Task: estimate the r2SCAN meta-GGA result for YAgAl (space group C2/m).
Answer: colour CIELAB (L*) 77, colour CIELAB (a*) 0.00, colour CIELAB (b*) 9 and colour CIELAB (C*) 9

Q: What does r2SCAN+rVV10 give for La2PdAs (space group Cmcm)?
A: The colour CIELAB (L*) is 68, the colour CIELAB (a*) is -1, the colour CIELAB (b*) is 3 and the colour CIELAB (C*) is 3.

Q: What does r2SCAN meta-GGA give for Ga8Al (space group I4/mmm)?
A: The colour CIELAB (L*) is 97, the colour CIELAB (a*) is -1, the colour CIELAB (b*) is -1 and the colour CIELAB (C*) is 1.

Q: What does r2SCAN meta-GGA give for La₂B₃Br (space group P6̄m2, #187)?
A: The colour CIELAB (L*) is 68, the colour CIELAB (a*) is 5, the colour CIELAB (b*) is -1 and the colour CIELAB (C*) is 5.

Q: What does r2SCAN+rVV10 give for Ag2MgInSe4 (space group I-4)?
A: The colour CIELAB (L*) is 46, the colour CIELAB (a*) is 2, the colour CIELAB (b*) is -14 and the colour CIELAB (C*) is 14.

Q: What does r2SCAN meta-GGA give for Y₂Ir₃CuAl₄ (space group P4̄m2, #115)?
A: The colour CIELAB (L*) is 78, the colour CIELAB (a*) is 6, the colour CIELAB (b*) is 1 and the colour CIELAB (C*) is 6.

Q: What does r2SCAN meta-GGA give for Ca₂Pt₂Au (space group Immm, #71)?
A: The colour CIELAB (L*) is 73, the colour CIELAB (a*) is 2, the colour CIELAB (b*) is 7 and the colour CIELAB (C*) is 8.

Task: estimate the r2SCAN meta-GGA result for La₃Pt₄Ge₄ (space group Immm, #71).
Answer: colour CIELAB (L*) 68, colour CIELAB (a*) 5, colour CIELAB (b*) 1 and colour CIELAB (C*) 6